Simulation summary

Within r2SCAN+D3(BJ)-ATM, Fr2NaGaCl5F in I4mm is found to have a theoretical band gap of 3.7 eV.
RbMgN₃O₆ in R3 was studied in LDA, where its average volume per atom equals 12 Å^3/atom.
Within N12, ZnInGaSe₄ in I4̄ (remark: doubtful) is found to have a mean clamped-ion dielectric constant of 7.506 and a long-wavelength index of refraction (isotropic average) of 2.740.
Within LDA, β-PbO2 in P42/mnm (+1% biaxial strain in the (110) plane) is found to have a softest optical mode frequency at q = 0 (negative if unstable) of 39.86 cm-1.
CdPbSn₂Te₄ in P2/m was studied in PBEsol, where its E_f equals -0.3 eV/atom.
CaMn2As2 in P-3m1 (+2% biaxial strain in the (0001) plane) was studied in SevenNet-l3i5 (machine-learned potential) (remark: not the ground state; without LO-TO splitting), where its maximum zone-center phonon frequency (no LO-TO splitting) equals 237 cm-1.
Within r2SCAN+rVV10, Zr₃MnO in Pm3̄m (uniaxial strain ε = -2% along [110]) is found to have a theoretical band gap of 0.0 eV.
Within PET-OMat-S (machine-learned potential), YNb₂Ru₃ in P4/mmm is found to have an elastic stiffness constant C44 of 50.38 GPa, a ν_H of 0.330, a v_L (polycrystal) of 4.946 km s⁻¹, a transverse elastic wave velocity in the polycrystal of 2.494 km s⁻¹ and a Θ_D (elastic) of 320.7 K.
Within r2SCAN, MgCuP in P63mc is found to have an E_f of -0.5 eV/atom.
Within MS0, CoPt₂Ni in P4/mmm (remark: doubtful: the cell isn't fully relaxed) is found to have a magnetic moment of 0.9 μB per atom.
Within PBEsol, Zn2GeSiN4 in I-42m is found to have a softest optical mode frequency at q = 0 (negative if unstable) of 180.4 cm-1, a directionally averaged lattice thermal conductivity κ_L at 300 K of 56.65 W/m-K, a 300 K lattice thermal conductivity (LTC) transverse to the c axis of 58.54 W/m-K, a κ_ph ∥ c at 300 K of 52.86 W/m-K and an average κ_L at 300 K (isotopically pure) of 63.73 W/m-K.
KCuTe in Cmcm was studied in HSE03 (remark: doubtful: it relaxed to a cell whose proportions differ from the given one's by over 8%; without LO-TO splitting), where its maximum zone-center phonon frequency (no LO-TO splitting) equals 268 cm-1.